Computed values

r2SCAN+rVV10 run on initially bare Si0.5Ge0.5(100), with buckled dimers (p(2×2)), after adsorbing 8.2 F per nm², 1.23 nm² cell (remark: a rebuilt layer, which a real surface needn't reach; from a provisional projection; one random arrangement of the alloy) finished: mean F-Si ICOHP for added F bonded to 1 Si = -8.48 eV, mean F-Si bond order (ICOBI) for added F bonded to 1 Si = 0.68
DD-PBE0 on HSE06 geometries run on β-Ga2O3 (C2/m), nearest-neighbor O_i–Al_Ga pair, charge -1, spin 1/2, on the Ga site with 6 O at a mean 2.00 Å, about C1 symmetry, nucleus: Ga with 6 O at 1.93 to 2.15 Å, 2.54 Å from the atom with the most spin (remark: this charge is never the stable one) finished: ⁶⁹Ga quadrupolar coupling constant CQ = 20.6 MHz, Voronoi atomic spin population ρ = -0.005 electrons
DFT-PBEsol run on SrTiO3 perovskite, (111) film clamped to the lattice of LaNiO3, space group C2/m, pseudocubic axes a ≤ b ≤ c, single domain at 0 K and fixed strain (remark: the same calculation in r2SCAN+rVV10 missed its lab check; a very soft mode makes the permittivity uncertain normal to the film; functionals disagree over twofold along one direction; omits the quantum motion that keeps real SrTiO3 non-polar) finished: average total (electronic + ionic) dielectric constant = 373, out-of-plane static κ = 600, static relative permittivity along the a axis = 372, εb(0) = 373, c-axis static κ = 373
scalar-relativistic r2SCAN run on pair of neutral Ar and Lu atoms in vacuum, lowest electronic state found, positive if the Lu end is positive finished: electric dipole moment at an internuclear distance of 2.2 Å = -3.38 D, electric dipole moment at an internuclear distance of 2.4 Å = -3.50 D, electric dipole moment at an internuclear distance of 2.6 Å = -2.41 D, electric dipole moment at an internuclear distance of 2.8 Å = -1.94 D, electric dipole moment at an internuclear distance of 3 Å = -1.51 D, electric dipole moment at an internuclear distance of 3.25 Å = -1.04 D
rev-vdW-DF2//r2SCAN+rVV10 run on initially unpassivated aluminum (111) surface with fluorine adsorbed to an areal density of 10.9 atoms/nm², removal of one surface atom as AlF3(g), 0.83 nm² cell (remark: not checked against measurements; a rebuilt layer, which a real surface needn't reach; an upper bound) finished: removal energy of the most easily removed site found, with surface species providing any ligands = 1.77 eV
r2SCAN+rVV10 run on NH2 on the fully Si–OH terminated 4H-SiC(0001) surface, coverage 1.02 per nm², intact (remark: an idealized termination) finished: adsorption-induced deformation energy of the surface = 0.21 eV, adsorbate deformation energy = 0.01 eV, E_int between the deformed adsorbate and surface = -0.57 eV, non-local dispersion part of the adsorption energy = -0.10 eV, ΔZPE of adsorption = 0.10 eV, largest harmonic wavenumber of the adsorbed species = 3522 cm⁻¹
ωB97X-D3(BJ) run on gaseous BrO2⁺, singlet, cation of: bromine dioxide finished: harmonic frequency ω_1 (of 3 modes, lowest first) = 350 cm⁻¹, harmonic frequency ω_2 (of 3 modes, lowest first) = 742 cm⁻¹, harmonic frequency ω_3 (of 3 modes, lowest first) = 930 cm⁻¹
r2SCAN+rVV10 run on hydroxylated bixbyite In2O3(111) (3.4 bridging OH/nm²) after adsorption of 3.4 HCl/nm², removal of one surface atom as H2O(g), 1.78 nm² cell (remark: not checked against measurements; a rebuilt layer, which a real surface needn't reach; an upper bound) finished: removal energy of the most easily removed site found, with surface species providing any ligands = 0.90 eV
RPBE-D3//r2SCAN+rVV10 run on NF3 on fluorinated r-TiO2(110) with terminal and bridging F densities of 5.2 and 5.2 nm⁻², coverage 0.87 per nm², intact (remark: not checked against measurements; depends on the slab's thickness; the surface is metastable, as it has a lower form) finished: ΔE_ads (negative means binding) = -0.11 eV
DFT-r2SCAN run on wurtzite GaN with 50% Sc on the cation sublattice, stress-free, one quasi-random Ga24Sc24N48 cell, single domain (remark: not checked against measurements) finished: elastic stiffness constant C11 = 264 GPa, elastic stiffness constant C12 = 145 GPa, elastic stiffness constant C13 = 127 GPa, elastic stiffness constant C33 = 157 GPa, elastic stiffness constant C44 = 82 GPa
HSE06-D3(BJ)//r2SCAN+rVV10 run on bulk MgO crystal (Fm-3m), etch reaction MgO(s) + 2 Hacac(g) → Mg(acac)2(g) + H2O(g) (remark: only r2SCAN+rVV10 has a lab check's verdict) finished: overall ΔE per removed atom = 0.54 eV
DFT-r2SCAN run on NiSi (Pnma), MnP-type structure, axes b < a < c, in tension along [010], other stresses relaxed finished: stored elastic energy at 18.8% elongation = 125.6 meV atom⁻¹, stored elastic energy at 20% elongation = 136.4 meV atom⁻¹
PBE0-D3(BJ)//ωB97X-D3(BJ) run on gas-phase BH3(OH2) fragmentation yielding BH3 and H2O (remark: not checked against measurements) finished: 0 K bond dissociation energy = 0.55 eV
PBEsol ΔSCF on r2SCAN+rVV10 geometries run on dehydrated amorphous SiO2 with strained, exposed Si sites and 1.4 free OH/nm², C atom (bonded to 3 H and C) of intact adsorbed Si(nPr)(OMe)3, coverage 0.69 per nm² (remark: not checked against measurements; one small patch, and a learned potential made the glass; the surface is metastable, as it has a lower form) finished: core-level C 1s binding-energy shift (relative to C bonded to 3 H and C in gaseous Si(nPr)(OMe)3) = 0.54 eV
B3LYP-D4/C-PCM with no outer waters run on [Ga(H2PO4)(OH)(H2O)4]+ (solvent: water), octahedral, singlet, ligand bound by 1 phosphoryl O, protonated at phosphoryl O ×2; ligand, in any protonation state: phosphate finished: bond length from Ga to the ligand's phosphoryl O = 1.938 Å, Ga–O distance to the hydroxido ligand = 1.854 Å, shortest Ga–O(water) distance = 2.041 Å, longest Ga–OH2 bond length = 2.080 Å
scalar-relativistic r2SCAN run on pair of neutral Li and Pt atoms in vacuum, lowest electronic state found, head-on collision, by centre-of-mass energy (remark: not checked against measurements; lacks spin-orbit coupling, which matters here) finished: apsis of the collision at 1 eV = 1.507 Å, apsis of the collision at 3 eV = 1.389 Å, apsis of the collision at 10 eV = 1.189 Å, apsis of the collision at 30 eV = 0.977 Å, apsis of the collision at 100 eV = 0.741 Å
r2SCAN+rVV10//rev-vdW-DF2 run on CH3 adlayer on the Si-terminated CoSi2(111) surface, 1.12 nm² cell (remark: not checked against measurements) finished: E_ads per adsorbate at 0.9 nm⁻² (average, negative = bound) = -2.34 eV
HSE06 (partly with r2SCAN force constants) + T-matrix and Boltzmann transport run on α-Al2O3 (R-3c), Ni_Al, charge -1, 2 unpaired electrons, no free-carrier scattering, 1e20 defects/cm³, 300 K, relaxation-time approximation (remark: the same calculation in r2SCAN missed its lab check on dopants that give free carriers; the defect's scattering is probably a little low; leaves out scattering by the defect's spin or reorientation) finished: cut-off frequency below which phonon modes account for 50% of the lattice heat conduction = 4.4 THz, Λph at 50% cumulative κph = 55 nm
ωB97M-V//r2SCAN+rVV10 run on H2O2 on a Si(100)-(2×1) slab whose dimer atoms each carry one H, coverage 0.85 per nm², intact (remark: not checked against measurements; at best metastable, as a reacted form is lower in r2SCAN+rVV10) finished: ΔE_ads (negative means binding) = -0.30 eV
PBE0-D3(BJ)/SMD//B3LYP-D4 with no outer waters run on the aqueous equilibrium [InCl(H2O)5]²⁺ + Cl⁻ ⇌ [InCl2(H2O)4]⁺ + H2O (remark: the same calculation in ωB97M-V/SMD missed its lab check; the method's mean absolute error on like measurements is 8.8 log units) finished: binding constant expressed as log10 K at 25 °C = 13.0
DFT-HSE06 run on baddeleyite-type HfO2, Ti_Hf, net spin 0 μB at charge 0 and 1 μB at charge -1 (remark: the host also self-traps holes; such energies were too low in their lab check) finished: vertical emission energy for radiative hole capture at charge state -1 = 2.73 eV, vertical excitation energy from the VBM to the defect level, initial charge state 0 = 4.78 eV
r2SCAN + Boltzmann transport with electron-phonon scattering run on Sc3GaC (Pm-3m) (remark: this method missed its lab check; its Fermi surface is small, so slight doping could change this greatly) finished: intrinsic (phonon-limited) resistivity ρ at 295 K = 40.6 uOhm cm, electron mean free path at 295 K, ρλ/ρph = 61.8 nm
rev-vdW-DF2 run on the reaction HCOOH* → CHOH* + O* on Mo(110) precovered with 8.9 Cl per nm², 1.12 nm² cell (remark: this method missed its lab check on clean surfaces' barriers; the layer rearranges into a higher form than its reference, and a lower one may exist; any barrier to entering the layer is left out) finished: apparent activation barrier, referenced to the gas-phase reactant = 0.25 eV
r2SCAN with HSE06 band edges run on ZnInGaO4 (R3m), Cr on Zn's site (remark: less sure for a partly filled d or f shell; the host's gap may be too narrow; this method missed its lab check) finished: E(2+/1+) - E_VBM = 2.26 eV, E_CBM - E(2+/1+) = 0.77 eV